formula, space group, case, functional, modulus of rigidity [GPa], Young's modulus of elasticity [GPa]
Hf6SnBAs, P-6, -, DFT-r2SCAN, 91, 225
ScMg5Au4, "R-3m, rhombohedral", -, DFT-r2SCAN, 31, 82
YMgCu4, "F-43m, cubic", -, DFT-PBE, 44.4, 115
BiIrSe, Pca21, -, DFT-r2SCAN, 77, 193
RbNaTa2O6, "Fm-3m, cubic", -, DFT-r2SCAN, 131.6, 326
Mn2O3(OH), Ima2, -, r²SCAN+U, 49, 124
Hg2CdTe3, "R3m, rhombohedral", -, r²SCAN+rVV10, 13, 35
Li2CuO2, Immm, -, DFT-r2SCAN, 50, 129
AcBeGa, "P63/mmc, hexagonal", -, DFT-r2SCAN, 32.4, 82
Nb8Sb, "R-3, rhombohedral", -, DFT-PBE, 46, 127
CdPoO3, "Pna21, orthorhombic", -, r²SCAN+rVV10, 33, 88
skutterudite CeFe4P12, -, -, DFT-r2SCAN, 145.4, 339
Ti3Sn2O8, "R-3m, rhombohedral", -, r²SCAN+rVV10, 29, 71
LaPtAg2, Cmcm, -, DFT-PBE, 22, 60
Cs2Au3As2, P-3m1, -, r²SCAN+rVV10, 5, 14
CoBe3, P3m1, -, DFT-r2SCAN, 145.9, 333
CsTl2VO4, P21/m, -, r²SCAN+rVV10, 9, 25
Yb3PbO, Pm-3m, -, r²SCAN+rVV10, 51.6, 124
Nd3Ta2N6, I4/mmm, -, DFT-PBE, 84.1, 216
magnesium hexafluorogermanate, "R-3, rhombohedral", -, r²SCAN+rVV10, 43, 93
CaYb4O5, "I4/m, tetragonal", treated as non-magnetic, DFT-r2SCAN, 92, 224
NaIn2GaF6, Fm-3m, -, DFT-PBE, 11.2, 31
PrCr2B6, "Immm, orthorhombic", -, DFT-PBE, 180, 429
YAgSe2, "P212121, orthorhombic", -, r²SCAN+rVV10, 25, 66